{"compound": "wurtzite GaN", "system": "Ga-on-N antisite, charge 0, spin 1, about C3v symmetry, nucleus: Ga with 4 Ga at 2.22 to 2.31 Å, part of the defect and with the most spin", "method": "PBEsol on HSE06 geometries", "remark": "the isotropic part lacks core polarization", "Fermi contact term for ⁶⁹Ga [MHz]": -21.0, "⁶⁹Ga anisotropic hyperfine parameter b (A∥ = a + 2b) [MHz]": -63.2}
{"compound": "β-Ga2O3", "space_group": "C2/m", "system": "vacancy of Ga, charge +1, spin 1, on the Ga site with 4 O at a mean 1.84 Å, about C1 symmetry, nucleus: Ga with 6 O at 1.91 to 2.08 Å, 1.99 Å from the atom with the most spin", "method": "PBEsol on HSE06 geometries", "remark": "a lower, rearranged state exists; the state is in doubt; the isotropic part lacks core polarization", "Fermi contact term for ⁶⁹Ga [MHz]": -43.6, "⁶⁹Ga anisotropic hyperfine parameter b (A∥ = a + 2b) [MHz]": -0.27}